First-principles data

r2SCAN+rVV10 predicts that the etch step (*Si)GeF3 + HF(g) → *SiH + GeF4(g) (HF breaking the last Ge-Si back bond; once the site has reacted with 2 HF) on H-terminated Si0.5Ge0.5(100)-(2×1) surface with one H per dimer atom (four-coordinate germanium site, initial bond distances 1.72, 1.74 and 1.74 Å to fluorine and 2.39 Å to silicon, 1.22 nm² cell) (remark: one random arrangement of the alloy) has a Ge-F distance at the transition state (a bond that the reaction forms) of 1.99 Å, a Si-H distance at the transition state (a bond that the reaction forms) of 1.75 Å, a F-H distance at the transition state (a bond that the reaction breaks) of 1.34 Å, a Ge-Si distance at the transition state (a bond that the reaction breaks) of 2.68 Å and a lower bound on the transition state's imaginary frequency of 1004 cm-1.

r2SCAN+rVV10 gives the etch step (*Si)2(*SiF)GeF + HF(g) → (*Si)(*SiF)GeF2 + *SiH (HF breaking the Ge-Si back bond; Ge in place of the reacting Si atom) on mono-F-terminated Si(100)-(2×1) (one F bonded to each dimer atom) (1.18 nm² supercell) a Ge-F distance at the transition state (a bond that the reaction forms) of 1.97 Å, a Si-H distance at the transition state (a bond that the reaction forms) of 1.88 Å, a F-H distance at the transition state (a bond that the reaction breaks) of 1.11 Å, a Ge-Si distance at the transition state (a bond that the reaction breaks) of 2.94 Å and a lower bound on the transition state's imaginary frequency of 660 cm-1.